Simulation summary

At the SevenNet-l3i5 (machine-learned potential) level, the Zr-Mo-Ga-Sn compound Zr3Mo3GaSn (space group R3, #146) shows an enthalpy of formation of -0.27 eV/atom.

At the PET-OMAD-S (machine-learned potential) level, MoTi3Si2Ge2 (space group Pmm2, #25) shows an enthalpy of formation of -0.46 eV/atom.

According to SevenNet-0 (machine-learned potential), tetrataenite (NiFe) (remark: without LO-TO splitting) has a maximum zone-center phonon frequency (no LO-TO splitting) of 284 cm^-1.

At the r2SCAN level, ZrWC2 (zirconium tungsten carbide) (space group Pmm2, #25) shows a mean atomic volume of 11.9 Å³/atom.

According to PBEsol, the Rh-Co compound RhCo (space group R-3m, #166) (under uniaxial strain of +2% in the [1-100] direction) has a density of states within about 0.2 eV of the Fermi energy of 1.536 states/eV per atom, a mean Fermi velocity ⟨vF⟩ of 3.575 10⁵ m/s, a spin polarization near EF of -17.92 %, a maximum spin magnetic moment on a single atom of 1.738 μB, a strain energy of 4.997 meV per atom and a tension-positive uniaxial stress of 6.734 GPa.

According to r2SCAN, SnGe4Si7 (space group Cm, #8) has an enthalpy of formation of 0.05 eV/atom.

At the WC level, CdSe (cadmium selenide) (space group Fm-3m, #225) (initial space group Pmmn) (remark: doubtful) shows a density of states within about 0.4 eV of the Fermi energy of 0.186 states/eV per atom.

According to PBEsol, CaCl2 (space group P42/mnm) has a calculated electronic band gap of 5.22 eV. Experiment gives CaCl2 (Pnnm) a band gap of 10.5 eV (single crystal, XPS and quantum yield).

According to LDA (VWN), ReSTe (space group P-6m2) has a density of states within about 0.2 eV of the Fermi energy of 0.851 states/eV per atom.

According to r2SCAN, a nanosheet of WReS4 (tungsten rhenium sulfide) has a work function Φ of 4.46 eV.

According to PBE, MgCdPb2O4 (magnesium cadmium lead oxide) (space group Pm, #6) (strained +5.4% in shear between [001] and [010]) has a calculated electronic band gap of 2.01 eV.

According to SCAN, RbLiTa2O6 (rubidium lithium tantalum oxide) (space group Pmm2, #25) (+2% [100] uniaxial strain, lateral dimensions fixed) (remark: doubtful) has a harmonic average of the effective mass of holes over crystal directions of 1.939 mₑ.